crystal, space group, functional, volume [Å³ per atom]
K3La2CeTe6 (potassium lanthanum cerium telluride), C2/m, r2SCAN+rVV10, 38.1
LiMgRhH6, P-43m, r²SCAN, 8.0
Sc2ZrF11 (scandium zirconium fluoride), Ibam, r²SCAN, 13.5
Mg3Ni2Si4, C2/m, r²SCAN, 15.4
Mg4Ir2In5 intermetallic, P2/m, r²SCAN, 20.8
La3Pt3Zn, Cmcm, r²SCAN, 23.8
BrCl5Cs2Pd, I4mm, r2SCAN+rVV10, 29.4
YSc2PdO (yttrium scandium palladium oxide), P4/mmm, r²SCAN, 17.8